Calculated properties

Compound	System	Method	Remark	Result
amorphous In-Ga-Zn oxide (In:Ga:Zn = 1:3:6)	Ga atom (with a share of the trapped electrons; neighbours O at 1.87, 1.92 and 1.92 Å; nearest metal Zn at 2.56 Å; 1.68 Å from the defect) at an O vacancy (charge 0; the missing O was bonded to 1 In, 1 Ga and 2 Zn; nearest metals Ga at 1.7 Å, Zn at 1.7 Å, Zn at 1.9 Å, In at 2.8 Å and Ga at 3.5 Å)	r2SCAN	a learned potential made the glass	gain of s electrons in the atom's sphere (relative to the same atom without the defect) 0.08
reaction Ru(dmbd)(CO)3* → Ru(dmbd)(CO)2* + CO* on Ru(0001) precovered with 0.6 dmbd per nm²	1.59 nm² cell, dmbd: 2,3-dimethylbutadiene	r2SCAN+rVV10//rev-vdW-DF2	the same calculation in rev-vdW-DF2 missed its lab check on clean surfaces' barriers	energy of the transition state relative to the gas-phase reactant -4.20 eV; energy of the transition state less that on the clean surface, both relative to the gas 0.02 eV
the gas-phase reaction MoOF4 + SiH3OH → MoO(OSiH3)F3 + HF	second reactant: a molecular model of a lone silanol, in its smallest model; surface modeled: silica	transition-state theory with Eckart tunneling on r2SCAN-D4//ωB97X-D3(BJ)	not checked against measurements	log10 of the rate constant in cm³ molecule⁻¹ s⁻¹ (100 °C, high-pressure limit) -15.5; log10 of the rate constant in cm³ molecule⁻¹ s⁻¹ (200 °C, high-pressure limit) -15.2; log10 of the rate constant in cm³ molecule⁻¹ s⁻¹ (300 °C, high-pressure limit) -15.1; log10 of the rate constant in cm³ molecule⁻¹ s⁻¹ (400 °C, high-pressure limit) -14.9
planar-constrained hexagonal h-AlN with 8.33% of the cations replaced by Gd	in-plane lattice fixed to that of wurtzite (0001) at +1% biaxial strain, one Al₄₄Gd₄N₄₈ special quasirandom structure	r2SCAN+rVV10	-	effective coordination number of Al 3.6; mean bond length of Al 1.853 Å; effective coordination number of Gd 4.5; mean bond length of Gd 2.185 Å; effective coordination number of N 3.4; mean bond length of N 1.857 Å
Cu₂O(100) with bridging OH at an areal density of 5.6/nm², standing in for copper's native oxide	inhibitor layer of bis(dimethylamino)dimethylsilane (bound by SiMe2(NMe2)2 + H* → SiC4H12N* + C2H7N), 1.43 nm² surface unit cell	rev-vdW-DF2//r2SCAN+rVV10	r2SCAN+rVV10 missed its lab check on layers' densities and losses	saturation coverage (until sites run out or further molecules gain over 0.5 eV less than the first) 1.4 molecules per nm²
pair of neutral Mo and La atoms in vacuum	spin treatment: unrestricted, state: lowest found	scalar-relativistic Hartree-Fock	unlike r2SCAN's	net number of unpaired spins (0.35 Å apart) 3; net number of unpaired spins (0.7 Å apart) 5; net number of unpaired spins (1.8 Å apart) 3
cassiterite (SnO₂)	complex formed by an interstitial hydrogen atom and a tin vacancy, most stable configuration of each charge state	HSE06	the supercell may bias an open shell's anisotropy; not checked against measurements	change in formation energy at a hydrostatic volume change of -1.5% (charge -2, Fermi level at the valence band top) 126 meV; change in formation energy at a hydrostatic volume change of +1.5% (charge -2, Fermi level at the valence band top) -152 meV; change in formation energy at -2% biaxial strain in the (001) plane (charge -2, Fermi level at the valence band top) 289 meV; change in formation energy at +2% biaxial strain in the (001) plane (charge -2, Fermi level at the valence band top) -408 meV; change in formation energy at -1% strain under uniaxial stress along [100] in the most favourable orientation (charge -2, Fermi level at the valence band top) 28 meV; change in formation energy at +1% strain under uniaxial stress along [100] in the most favourable orientation (charge -2, Fermi level at the valence band top) -46 meV
Co(CO)₃(NO) on Al/Co-terminated CoAl(110)	-	detailed balance with unit sticking on rev-vdW-DF2	this method missed its lab check on binding energies; some starts fell apart, so it may be short-lived	log10 of the desorption rate constant in s⁻¹ (200 °C) -11.6; log10 of the desorption rate constant in s⁻¹ (300 °C) -6.4; log10 of the desorption rate constant in s⁻¹ (400 °C) -2.8